{"formula": "K₃WO₄F", "sg": "P-43m", "xc": "hybrid DFT (HSE06)", "calculated band gap Eg [eV]": 6.34}
{"formula": "MnCoPd2Ni8", "sg": "I4mm", "xc": "hybrid DFT (HSE06)", "calculated band gap Eg [eV]": 0.00}
{"formula": "UReB₃", "sg": "P6₃/mmc", "case": "+2.4% uniaxial deformation along [11-20]", "xc": "r2SCAN+SOC", "calculated band gap Eg [eV]": 0.00}
{"formula": "PbCu₂O₃", "sg": "Cmmm", "case": "lattice fixed to that of CaCu₂O₃", "xc": "hybrid DFT (HSE06)", "calculated band gap Eg [eV]": 0.00}
{"formula": "ScNiBi₂", "sg": "P4/nmm", "case": "P = 2 GPa", "xc": "hybrid DFT (HSE06)", "calculated band gap Eg [eV]": 0.00}
{"formula": "Bi₃SbS₂Te₄", "sg": "R3m", "case": "-3.6% isotropic strain within the (0001) plane", "xc": "HSE06+D3", "calculated band gap Eg [eV]": 1.10}
{"formula": "MgGa₂SiAs₄", "sg": "Aem2", "xc": "SG4", "calculated band gap Eg [eV]": 0.25}
{"formula": "Ba₂Au₂Zn", "sg": "C2/m", "case": "under biaxial strain of +1.6% in the (001) plane, other dimensions fixed", "xc": "HSE03", "calculated band gap Eg [eV]": 0.00}
{"formula": "In₂GaP₂As", "sg": "Cm", "xc": "N12-SX", "calculated band gap Eg [eV]": 1.35}
{"formula": "TaSnSe₂", "sg": "P6₃/mmc", "xc": "AM05", "calculated band gap Eg [eV]": 0.00}
{"formula": "CaYPd₄Si₂P₂", "sg": "P4mm", "case": "+2% uniaxial deformation along [110]", "xc": "DFT (r2SCAN)", "calculated band gap Eg [eV]": 0.00}
{"formula": "C54 TiGe2", "sg": "Fddd", "case": "+1% uniaxial strain along [100]", "xc": "HISS+SOC", "calculated band gap Eg [eV]": 0.00, "experiment": "unstrained TiGe2 (Fddd): band gap 0 eV (metallic, no gap)"}
{"formula": "Mg2C", "sg": "Fm-3m", "case": "-2.25% biaxial strain in the (001) plane, other dimensions held", "xc": "rSCAN", "calculated band gap Eg [eV]": 0.95}
{"formula": "CsNbN₂", "sg": "Fd-3m", "xc": "optB88-vdW", "calculated band gap Eg [eV]": 1.57}
{"formula": "Nb₃Te₅", "sg": "P1", "xc": "SG4", "calculated band gap Eg [eV]": 0.00}
{"formula": "Na₄Cu₂PSb", "sg": "Amm2", "xc": "DFT (r2SCAN)", "calculated band gap Eg [eV]": 0.80}
{"formula": "Ag₅Cu", "sg": "P4/mmm", "xc": "DFT-PBEsol", "calculated band gap Eg [eV]": 0.00}
{"formula": "HgZnSeTe", "sg": "Cc", "xc": "hybrid DFT (HSE06)", "calculated band gap Eg [eV]": 0.87}
{"formula": "Cs₂ThBr₆", "sg": "Fm-3m", "case": "lattice fixed to that of Cs₂ThI₆", "xc": "DD-RSH-CAM", "calculated band gap Eg [eV]": 7.49}
{"formula": "stannic selenide", "sg": "R-3m", "case": "+1% uniaxial deformation along [11-20]", "xc": "HSE03", "calculated band gap Eg [eV]": 0.92, "experiment": "unstrained SnSe2 (phase not stated): band gap 1.0 eV (single crystal, indirect)"}
{"formula": "Li₂Ga₂S₃Te", "sg": "C2", "xc": "DD-RSH-CAM", "calculated band gap Eg [eV]": 3.96}
{"formula": "Sn₃Si₅", "sg": "Pmm2", "xc": "r2SCAN0", "calculated band gap Eg [eV]": 1.08}
{"formula": "Sn₂BiNbO₆", "sg": "R3", "case": "+3% uniaxial deformation along [11-20]", "xc": "r2SCAN+rVV10", "calculated band gap Eg [eV]": 2.05}
{"formula": "V₂IrRh", "sg": "Cmmm", "case": "[100], [001] shear strain component = +5.4%", "xc": "hybrid DFT (HSE06)", "calculated band gap Eg [eV]": 0.00}